Calculations on SnGe₃SeTe₃ (Cm) with AM05 yield a computed energy band gap of 0.33 eV.

With PBEsol, we obtain for CdSbGaS₄ (I4̄) a computed energy band gap of 0.77 eV.

With HSE06@PBE, we obtain for AlGaIn₂N₄ (Aem2) a computed energy band gap of 1.82 eV.

With WC, we obtain for Mg₃PH₃ (Pm3̄m) a computed energy band gap of 2.25 eV.